Task: estimate the PBE result for MgZnSi2N4 (P21) (-1.5% uniaxial strain along [001]).
Answer: conduction-band effective mass 0.35 m_e

Q: What does GLLB-SC give for SnGeTi2O8 (No. 143) (remark: doubtful)?
A: The conduction-band effective mass is 3.81 m_e.

Task: estimate the LDA result for Ag3NaS2 (No. 72) (constrained to the Ag3CuS2 lattice).
Answer: conduction-band effective mass 0.33 m_e

Task: estimate the GLLB-SC result for Al3B5N8 (No. 25) (under 0.5 GPa).
Answer: conduction-band effective mass 0.54 m_e

Task: estimate the r2SCAN result for orthorhombic lanthanum dititanate (No. 36).
Answer: conduction-band effective mass 1.56 m_e

Q: What does PBE+D4 give for Sb4S2TeSeI4 (Pm)?
A: The conduction-band effective mass is 0.31 m_e.

Task: estimate the vdW-DF-C09 result for Ca2SO (No. 123).
Answer: conduction-band effective mass 0.38 m_e

Q: What does PBE give for InMnCl3 (R3m) (remark: not the ground state; doubtful)?
A: The conduction-band effective mass is 1.39 m_e.